Calculated properties

Compound & Space group & System & Functional & Remark & Result \\
\hline
BAlN2 & #31 & (100) face, 4.2 Å thick film & PBEsol & - & ionization potential (IP) 5.3 eV \\
BiSbSe3 & #160 & free-standing 2D crystal, 1L & r2SCAN & - & computed electronic band gap 1.0 eV \\
TiSi & #65 & (010) face, 6.2 Å thick film & PBE & - & density of states N(E) averaged over approximately EF ± 0.2 eV 0.726 states/eV per atom \\
BaGa4Se7 & #7 & Se-site Sb (site 7 of 7), substituted fraction x = 1/14 & SevenNet-l3i5+D3(BJ) (machine-learned potential) & - & substitution energy E_sub 1.5 eV \\
AlAs & - & (110) thin film, thickness of about 8 Å, with substitution of the outermost As by Sb & PBEsol & - & conduction band minimum below the vacuum level 4.3 eV \\
Ge2SbGaTe5 & #156 & Te-site Br (next to 6 Ge), 20% Br substitution & rev-vdW-DF2 & doubtful: the average over energy may be far from the value at the Fermi level itself, and can even change the other way & density of states N(E) averaged over approximately EF ± 0.4 eV 0.236 states/eV per atom \\
CaSnF2I2 & #99 & free-standing 2D crystal, 1L & HSE06@PBE & - & computed electronic band gap 3.2 eV \\
HfZrSiGeO8 & #119 & - & TPSS & doubtful: it includes the strain energy of another functional's geometry & E_mix (ref. HfZrSi2O8 and HfZrGe2O8, both I-4m2) 9.385 meV atom⁻¹ \\
Ga6AsP2Sb3 & #157 & (10-10) face, 18.7 Å thick film & r2SCAN & - & computed direct band gap 0.402 eV \\
SrSbSe2F & #129 & free-standing 2D crystal, 1L & r2SCAN+D3(BJ) & - & cleaving energy 0.5 J/m^2 \\
SrCd2P2 & #164 & (0001) face, 22.0 Å thick film & PW91 & doubtful: it includes the strain energy of another functional's geometry & surface formation energy 0.5 J/m^2 \\
NbWO4 & #65 & (100) face, 10.4 Å thick film & LDA & - & mean nearest-neighbour distance 1.949 Å; film thickness measured between the outermost atomic centers 9.742 Å; shortest nearest-neighbor distance 1.842 Å \\
HfS2 & #194 & free-standing 2D crystal, 1L & LDA & - & conduction band minimum below the vacuum level 6.1 eV \\
alpha-BeSO4 & - & neutral vacancy on the Be sublattice, supercell size: 30 atoms & PBE & - & average outward displacement of the defect's nearest neighbors 0.051 Å; maximum host-atom displacement 0.327 Å \\
YTiSi & #129 & neutral vacancy on the Ti sublattice, 24 atoms per supercell, pure elements as reference & r2SCAN & doubtful: it includes the strain energy of another functional's geometry & E_f 2.8 eV \\
Al2PAs & #8 & neutral vacancy on the P sublattice (site 3 of 3), supercell size: 36 atoms & r2SCAN & - & average outward displacement of the defect's nearest neighbors -0.185 Å; maximum host-atom displacement 0.354 Å \\